Simulation summary

Crystal; Case; Method; Remark; Result
Si(110), with one H on each top Si atom; etch step (*Si)(*SiH)2SiH + HF(g) + H2O(g) → (*Si)(*SiH)2SiF + H2(g) + H2O(g) (HF replacing H, with H2O as the proton's relay), 1.25 nm² cell; r²SCAN+rVV10; -; "change in zero-point energy from the adsorbed reactant to the transition state -0.04 eV; ZPE correction to the transition-state energy relative to the separated reactants 0.10 eV; vibrational zero-point term in the energy of co-adsorption of both unreacted molecules 0.14 eV; change in zero-point energy from isolated reactants to isolated products -0.12 eV"
amorphous SiO2 with 4.1 OH per nm²; reaction O-H* + Si(nPr)Cl3 → O-SiCl3* + C3H8 (first ligand exchange), 1.45 nm² cell; r²SCAN+rVV10; one patch of a glass that a learned potential made; "difference in zero-point energy between the transition state and the adsorbed state -0.10 eV; zero-point energy correction to the transition-state energy relative to the separated reactants -0.08 eV; zero-point vibrational contribution to ΔE_ads in the pre-reaction state 0.03 eV; zero-point correction to ΔE_rxn, from the separated reactants to the separated products 0.01 eV"
otherwise hydrogen-terminated Ge(110) surface; reaction SnH4(g) → SnH3* + H* (dissociative adsorption) at two bonded surface atoms (bare Ge and bare Ge), periodic surface cell, 1.36 nm²; r²SCAN+rVV10; -; "difference in zero-point energy between the transition state and the adsorbed state -0.01 eV; zero-point energy correction to the transition-state energy relative to the separated reactants 0.02 eV; zero-point vibrational contribution to ΔE_ads in the pre-reaction state 0.03 eV; ΔE_ZPE of the product state, referenced to the separated reactants 0.07 eV"
clean (2×1)-reconstructed Si₀.₇₅Ge₀.₂₅(001); reaction BH3(g) → BH2* + H* (dissociative adsorption) at the two atoms of one dimer (bare Si and bare Si), periodic surface cell, 2.41 nm²; r²SCAN+rVV10; one random arrangement of the alloy; "difference in zero-point energy between the transition state and the adsorbed state -0.05 eV; zero-point energy correction to the transition-state energy relative to the separated reactants 0.06 eV; zero-point vibrational contribution to ΔE_ads in the pre-reaction state 0.10 eV; ΔE_ZPE of the product state, referenced to the separated reactants 0.07 eV"
clean silicon-terminated germanium (001) surface, 2×1; reaction SiH2Cl2(g) → SiHCl2* + H* (dissociative adsorption) at the two atoms of one dimer (bare Si and bare Si), periodic surface cell, 2.56 nm²; r²SCAN+rVV10; -; "difference in zero-point energy between the transition state and the adsorbed state -0.02 eV; zero-point energy correction to the transition-state energy relative to the separated reactants -0.01 eV; zero-point vibrational contribution to ΔE_ads in the pre-reaction state 0.00 eV; ΔE_ZPE of the product state, referenced to the separated reactants 0.02 eV"
β-Si₃N₄(0001), surface coverage 6.0 NH₂ nm⁻² and 6.0 NH nm⁻²; reaction N-H* + SiMe2(NMe2)2 → N-SiMe(NMe2)2* + CH4 (first ligand exchange), periodic surface cell, 1.50 nm²; r²SCAN+rVV10; -; "difference in zero-point energy between the transition state and the adsorbed state -0.09 eV; zero-point energy correction to the transition-state energy relative to the separated reactants -0.07 eV; zero-point vibrational contribution to ΔE_ads in the pre-reaction state 0.02 eV; zero-point correction to ΔE_rxn, from the separated reactants to the separated products -0.06 eV"
4H-SiC(0001), with one OH on each top Si atom; reaction O-H* + MoO2Cl2 → O-MoO2Cl* + HCl (first ligand exchange), periodic surface cell, 0.98 nm²; r²SCAN+rVV10; on the hexagonally stacked one of this polytype's two terraces; "difference in zero-point energy between the transition state and the adsorbed state -0.06 eV; zero-point energy correction to the transition-state energy relative to the separated reactants -0.04 eV; zero-point vibrational contribution to ΔE_ads in the pre-reaction state 0.02 eV; zero-point correction to ΔE_rxn, from the separated reactants to the separated products -0.13 eV"